ordered In0.125Ga0.375Al0.5As in C2 by HSE06 hybrid DFT → calculated band gap 1.68 eV
Zr2TiCo2Si3 in Cmc2_1, +1% equibiaxial strain in (001) by HSE06 hybrid DFT → calculated band gap 0.00 eV
C3H5N3O4 in Cc by DD-r²SCANH → calculated band gap 7.31 eV
NaLi2Ba3SbBi2 in Ima2 by r²SCANh → calculated band gap 1.40 eV
Mg2Sc6O in Fm-3m by HSE06 hybrid DFT → calculated band gap 0.00 eV
NbW7 in P4/mmm, +3.6% strain along the [110] axis, no transverse cell relaxation by DFT-LDA → calculated band gap 0.00 eV
ordered MoSSe0.5Te0.5, 2D sheet, +2.4% equibiaxial in-plane strain by GW (G0W0@r²SCAN) → calculated band gap 1.92 eV
CSe2 in Pbcn, external pressure of 6 GPa by DFT-LDA → calculated band gap 0.58 eV
Sr3Mg2Cu2As4 in P-3m1 by r²SCAN+rVV10 → calculated band gap 0.57 eV
ordered Sr0.5Ca0.5P2O4 in Cm by HSE06+D3(BJ) → calculated band gap 4.73 eV
Y3CoTe in P2_1/m, under +4.5% shear between [010] and [100] by HSE06 hybrid DFT → calculated band gap 0.00 eV
CsKZnPb in Ama2, lattice parameters set to CsKCdPb values by DFT-LDA (remark: doubtful: the gap is so narrow that the bands may be crossed or inverted) → calculated band gap 0.13 eV